DFT results

TaNb3N4 (Pmm2, orthorhombic), neutral N vacancy defect (next to 5 Nb and 1 Ta), supercell size: 32 atoms, reference: pure elements / MACE-MPA-0 (machine-learned potential) / E_form 3.3 eV
CaSi2 (P4332, cubic), neutral Ca vacancy defect, 24-atom host supercell, Si-rich regime / PBE+D3 (remark: doubtful: it includes the strain energy of another functional's geometry) / E_form 1.5 eV
Sn2SiGeO8 (Immm), neutral Sn vacancy, 24-atom cell, from the pure elements / LDA (remark: doubtful: it includes the strain energy of another functional's geometry) / E_form 10.8 eV
Ge3C (R3m, rhombohedral), neutral Ge on the C site, 28-atom host supercell, Ge-rich regime / GGA-PBE / E_form 0.3 eV
PbGe7 (Pmm2), neutral Li interstitial, 32-atom cell, Pb-rich / GGA-PBE (remark: doubtful: it includes the strain energy of another functional's geometry) / E_form 0.1 eV
AlCu2InO4 (P-3m1), neutral In vacancy, 32-atom cell, from the pure elements / GGA-PBE / E_form 4.8 eV
Al7GaP4As4 (Pmm2, orthorhombic), neutral As on the P site (next to 4 Al), supercell size: 32 atoms, reference: pure elements / SevenNet-l3i5+D3(BJ) (machine-learned potential) / E_form 0.3 eV
Hf3TaSi8 (C222, orthorhombic), neutral Hf vacancy defect (next to 2 Hf, 10 Si and 2 Ta), supercell size: 24 atoms, reference: pure elements / MACE-MPA-0 (machine-learned potential) / E_form 3.4 eV
YScInN3 (Imm2, orthorhombic), neutral Sc vacancy defect, supercell size: 30 atoms, reference: pure elements / r²SCAN / E_form 9.3 eV
Y2ScAlN4 (R3m, rhombohedral), neutral Sc vacancy defect, supercell size: 32 atoms, reference: pure elements / GGA-PBEsol (remark: doubtful) / E_form 9.6 eV
Al3GaO6 (Cm, monoclinic), neutral Ga on the Al site (site 3 of 3), supercell size: 30 atoms, reference: pure elements / GGA-PBEsol / E_form 2.8 eV
Ba2SrTi3O9 (Pm), neutral Ti vacancy (site 2 of 2), 30-atom cell, from the pure elements / PET-OMat-S (machine-learned potential) / E_form 13.9 eV
AlN, neutral N vacancy defect in a sheet, 32-atom host supercell, N-rich regime / r²SCAN (remark: doubtful: it includes the strain energy of another functional's geometry) / E_form 5.6 eV
BiSb3SeTe5 (Cm, monoclinic), neutral Se on the Te site (site 2 of 5), supercell size: 30 atoms, reference: pure elements / PBE+D3(BJ) / E_form -0.2 eV
SiO2 (P-1, triclinic), neutral Si vacancy defect (site 1 of 2), 36-atom host supercell, O-rich regime / SevenNet-l3i5 (machine-learned potential) / E_form 7.3 eV
SnGe3Te4 (Cm, monoclinic), neutral Te vacancy defect (site 2 of 3), supercell size: 24 atoms, reference: pure elements / r²SCAN (remark: doubtful: it includes the strain energy of another functional's geometry) / E_form 1.3 eV